Simulation summary

Formula	Case	Method	Remark	Adsorbate-induced VL shift vs. the surface before adsorption [eV]
α-cristobalite SiO2(101) slab with single (Q3) silanols at a coverage of 4.9 nm⁻²	adsorbed product of the step O-Hf(C5H5)(NMe2)2* + NH3 → O-Hf(NH2)(NMe2)2* + CpH (earlier: HfCp(NMe2)3 binds at O-H and loses NMe2 as HNMe2), adsorption density 0.61 nm⁻²	r2SCAN on r2SCAN+rVV10 geometries	the product may have lower forms	-0.42
hydroxylated α-Al2O3 (0001) facet with bridge-bonded OH at a surface concentration of 15.3/nm²	adsorbed product of the step O-SiMe3* + AlMe3 → O-AlMe2* + SiMe4 (earlier: SiMe3(NMe2) binds at O-H and loses NMe2 as HNMe2), adsorption density 0.73 nm⁻²	r2SCAN on r2SCAN+rVV10 geometries	the product may have lower forms	0.58
bare (001) surface of monoclinic HfO2	reacted HCl (split into Cl (on Hf) and H (on O)), adsorption density 0.95 nm⁻²	r2SCAN on r2SCAN+rVV10 geometries	the surface is metastable, as it has a lower form; other products may be lower	0.30
bare Si(100), with buckled dimers (p(2×2))	reacted GeH4 (split into GeH3 (on Si) and H (on Si)), coverage 0.85 per nm²	r2SCAN on r2SCAN+rVV10 geometries	other products may be lower	-0.18